First-principles data

| Formula | Space group | System | Theory | Remark | Result |
|---|---|---|---|---|---|
| Li2O | Fm-3m | Si substituting for O, 1 in 16 | HSE | doubtful: the k-mesh, or the interpolation on it, may be too coarse | theoretical gap between filled and empty levels 0.245 eV |
| HgGa₂Se₃Te | P1 | neutral V_Ga center (site 2 of 2), 35-atom simulation cell | LDA | - | theoretical gap between filled and empty levels 0.112 eV |
| InGaAsSb | P3m1 | Hg substituting for Ga, 1 in 9 | GGA-PBEsol | - | theoretical gap between filled and empty levels 0.000 eV |
| ordered Ge₀.₉₃₇₅Si₀.₀₆₂₅ | Fmm2 | neutral V_Ge center (site 3 of 5), 32-atom simulation cell | HSE | - | theoretical gap between filled and empty levels 0.000 eV |
| In₂AlNP₂ | P1 | C_N center (next to 4 In), 1-in-4 replacement | HSE | - | theoretical gap between filled and empty levels 0.000 eV |
| ordered Zr₀.₂₅Ti₀.₇₅Te₂ | - | neutral V_Ti center in a sheet, 36-atom simulation cell | r2SCAN+rVV10 | - | theoretical gap between filled and empty levels 0.000 eV |
| akimotoite (magnesium metasilicate) | - | Ir_Mg center, 1-in-14 replacement | HSE | - | theoretical gap between filled and empty levels 1.955 eV; net spin moment of the cell 1 μB |
| MnHfF6 | Fm-3m | Y substituting for Hf, 1 in 4 | HSE | doubtful: the cell's symmetry or starting geometry may have kept it from a lower structure | theoretical gap between filled and empty levels 0.000 eV |
| Sr3GeO5 | P-43m | Bi substituting for Ge, 1 in 4 | HISS | - | theoretical gap between filled and empty levels 1.932 eV; net spin moment of the cell 1 μB; largest spin moment on one atom 0.206 μB |
| InGa5PAs5 | P2 | Cd substituting for Ga (site 2 of 3), 1 in 10 | vdW-DF-C09 | - | theoretical gap between filled and empty levels 0.000 eV |
| Cd₄HgSTe₄ | R3m | Se_S center, 1-in-4 replacement | MS-B86bl | - | theoretical gap between filled and empty levels 0.133 eV |
| K4Ta3BiO12 | Im-3m | - | BEEF-vdW | - | theoretical gap between filled and empty levels 0.346 eV |
| triclinic copper(II) tungstate | - | Re_Cu center, 1-in-4 replacement | HSE | not the ground state | theoretical gap between filled and empty levels 0.960 eV; net spin moment of the cell 4 μB |
| ordered Ge₂.₇₅Si₀.₂₅C | Pm | - | optB86b-vdW | - | theoretical gap between filled and empty levels 0.000 eV |
| strontium gold arsenide SrAuAs | P6₃/mmc | S_As center, 1-in-8 replacement | r²SCAN | - | theoretical gap between filled and empty levels 0.000 eV |
| ferroelectric LN | R3c | H_O center, 1-in-24 replacement | DD-r2SCANH | - | theoretical gap between filled and empty levels 0.000 eV |